First-principles data

GGA-PBEsol gives tetragonal CoPt$_2$NiAl$_4$ [I4mm] ((001) biaxial strain, ε = +1%) a volume of 13.1 Å³/atom.

MACE-MPA-0 (machine-learned potential) gives NiGeC [F-43m] (on the lattice of NiSiC) (remark: without LO-TO splitting) a highest zone-center phonon of 315 cm-1.